Simulation summary

Calculations on V₃MoB₄ (No. 25) with DFT (r2SCAN) yield a G of 237 GPa, a Young's modulus E of 562 GPa, a Poisson coefficient of 0.19, a theoretical density of 6.51 g/cm³, a bulk modulus (K) of 298 GPa and a universal anisotropy index A^U of 0.08.

Calculations on LiTl2USe4 (P2/m) with r²SCAN+rVV10 yield an electron effective mass mn* (density of states) of 5.7 m₀, a Nc at room temperature of 3.4e+20 cm⁻³, a separation between the lowest conduction band and the next one of the same spin of 0.08 eV, a mh of 1.1 m₀, a hole density-of-states effective mass of 2.2 m₀ and an effective density of states for holes at room temperature of 7.9e+19 cm⁻³.

With DFT (r2SCAN), we obtain for Ba₃WO₆ (No. 14) an average Bader volume of Ba of 23.8 Å3, an average Bader volume of W of 8.7 Å3 and an average Bader volume of O of 14.9 Å3.

Calculations on CaPd4Ga2Al (R-3m) with DFT (r2SCAN) yield an average Bader volume of Ca of 13.7 Å3, an average Bader volume of Pd of 21.3 Å3, an average Bader volume of Ga of 15.3 Å3 and an average Bader volume of Al of 5.9 Å3.